| Compound | System | Functional | Remark | Atomic charge of Hf from Bader analysis [e] | Total ligand charge by Bader partitioning [e] | Outward relaxation of the Hf atom [angstrom] | Shortest Hf–surface bond length [angstrom] | Number of remaining Hf–surface bonds |
|---|---|---|---|---|---|---|---|---|
| fluorinated monoclinic HfO2(-111), with 18.3 F per nm² | top Hf atom (originally bonded to 6 F; already out on the surface, 6.3 Å from its lattice site) carrying 3 hfac (the surface has 3 F fewer), in a rebuilt form of the surface, 1.31 nm² cell | r2SCAN+rVV10 | crowded by its periodic images; the surface has many rebuilt forms, and lower ones may exist; the surface is metastable, as it has a lower form | 2.87 | -2.05 | 0.09 | 2.20 | 3 |